Y2CuAgSn in No. 38, P = 4 GPa; PET-OMAD-S (machine-learned potential) (remark: without LO-TO splitting); highest-frequency Γ mode without LO–TO splitting: 211 1/cm
PbTiO3 in P21/m; DFT (PBEsol) (remark: without LO-TO splitting); highest-frequency Γ mode without LO–TO splitting: 797 1/cm; vs experimental value: PbTiO3 (tetragonal, P4mm): highest zone-centre phonon 794 cm⁻¹ (single crystal, A1(LO3) mode, Raman)
Zr3S4Se2 in No. 156; r2SCAN+D3(BJ) (remark: without LO-TO splitting); highest-frequency Γ mode without LO–TO splitting: 341 1/cm
Lu2Sc3AgSe8 in No. 160; DFT (r2SCAN) (remark: without LO-TO splitting); highest-frequency Γ mode without LO–TO splitting: 282 1/cm
Ba2YTaO6 in I4/m; DFT (r2SCAN) (remark: without LO-TO splitting); highest-frequency Γ mode without LO–TO splitting: 815 1/cm
La3Bi2Se in No. 71; DFT (r2SCAN) (remark: without LO-TO splitting); highest-frequency Γ mode without LO–TO splitting: 138 1/cm
Ti2N2O in I4/mmm; DFT (LDA) (remark: without LO-TO splitting); highest-frequency Γ mode without LO–TO splitting: 792 1/cm
YAg2Zn2 in No. 139, biaxially strained by +1.2% in the (110) plane; DFT (PBEsol) (remark: without LO-TO splitting); highest-frequency Γ mode without LO–TO splitting: 230 1/cm
Cu3NbSe3Te in R3m; DFT (r2SCAN) (remark: without LO-TO splitting); highest-frequency Γ mode without LO–TO splitting: 313 1/cm
MgRuSn in No. 47; DFT (r2SCAN) (remark: without LO-TO splitting); highest-frequency Γ mode without LO–TO splitting: 294 1/cm
Y2CuAl in No. 123; hybrid DFT (HSE06) (remark: without LO-TO splitting); highest-frequency Γ mode without LO–TO splitting: 247 1/cm
ReNi2 in No. 63; hybrid DFT (HSE06) (remark: without LO-TO splitting); highest-frequency Γ mode without LO–TO splitting: 283 1/cm
CsCd4P2As in No. 123; DFT (r2SCAN) (remark: without LO-TO splitting); highest-frequency Γ mode without LO–TO splitting: 258 1/cm
AgAuAl2Se4 in No. 82; DFT (PBEsol) (remark: without LO-TO splitting); highest-frequency Γ mode without LO–TO splitting: 347 1/cm
CsCuCdS2 in No. 67, fixed CsCuCdSe2 cell; DFT (PBEsol) (remark: without LO-TO splitting); highest-frequency Γ mode without LO–TO splitting: 380 1/cm
Ge4SSe3 in No. 166; DFT (PBEsol) (remark: without LO-TO splitting); highest-frequency Γ mode without LO–TO splitting: 228 1/cm